When B2 Ca1 Ir1 O6 (R3̄, no. 148) is calculated with DFT (r2SCAN), the mean on-site interatomic force constant (IFC) for Ca is 125 N/m, the mean on-site interatomic force constant (IFC) for Ir is 671 N/m, the mean on-site interatomic force constant (IFC) for B is 572 N/m and the mean on-site interatomic force constant (IFC) for O is 333 N/m. We ran r²SCAN + SOC on electrons in TbIr3B2 (P6/mmm) (remark: The undoped crystal's own electrons and holes change the coefficient by 10 μV/K or more up to 10²¹ per cm³ at 300 K, up to 10²¹ at 600 K and up to 10²¹ at 900 K, and the second set's often at heavier doping and lower temperature too. Those values hang on the overlap, and on giving electrons and holes the same relaxation time. r2SCAN can close a real gap. In the DFT code and without spin-orbit coupling, HSE06 gives these bands no gap) and found that its Seebeck coefficient S at T = 900 K and doping concentration 1e+18 cm⁻³ is -28 uV/K, its Seebeck coefficient S at T = 900 K and doping concentration 1e+19 cm⁻³ is -28 uV/K, its Seebeck coefficient S at T = 900 K and doping concentration 1e+20 cm⁻³ is -28 uV/K and its Seebeck coefficient S at T = 900 K and doping concentration 1e+21 cm⁻³ is -28 uV/K.